ZrSnS2Se2, sheet, -2% uniaxial strain along a shortest lattice vector
functional: DFT-PBE
uniaxial stress, positive in tension: -1.376 N/m

BaCaSn2O6 [P4/mmm], -2.4% equibiaxial strain in (001)
functional: MACE-MPA-0 (machine-learned potential)
energy relative to the unstrained cell: 16.74 meV/atom
mean in-plane stress, positive in tension: -8.403 GPa